Compound & Symmetry & System & Theory & Remark & Result \\
\hline
ligand redistribution RhCl(CO)2(g) + SiH2I2(g) → RhI(CO)2(g) + SiH2ClI(g) & - & - & CCSD(T)//ωB97X-D3(BJ) & not checked against measurements; the saddle lies below the separated products; its basis overbinds saddles with such heavy atoms, so the barrier is probably too low & enthalpic barrier at 298 K from infinitely separated reactants along the singlet reaction path -69.7 kJ/mol \\
(2×1)-reconstructed Si(100) carrying one Cl on every dimer atom & - & etch step (*Si)2SiCl2 + Cl2(g) → (*Si)SiCl3 + *SiCl (Cl2 breaking the Si-Si back bond; once the site has reacted with 1 Cl2), 1.18 nm^2 surface supercell & ωB97M-V//r²SCAN+rVV10 & not checked against measurements; includes the strain of a crowded layer & adsorption energy E_ads prior to reaction, with negative values for exothermic adsorption -0.21 eV; E(product) − E(separated reactants) -2.90 eV \\
hexagonal elemental ruthenium & P63/mmc & freestanding (0001) thin film (t = 1.07 nm), slab of 5 atomic layers, ordered H adlayer (7.9 atoms/nm²) on the top surface & DFT (r2SCAN) & - & z(H) − z(highest film atom) 1.03 Å; minimum distance between adsorbed H and its nearest Ru neighbor 1.87 Å \\
anatase TiO2 with 1 Al for Ti and 1 interstitial H in 8 formula units & - & lowest arrangement found, stress-free, space group P1 & r²SCAN+rVV10 & not checked against measurements & average length of the bonds to titanium 1.942 Å; effective coordination number (ECN) of titanium 5.8; average length of the bonds to aluminum 1.899 Å; effective coordination number (ECN) of aluminum 6; average length of the bonds to hydrogen 0.976 Å; effective coordination number (ECN) of hydrogen 1 \\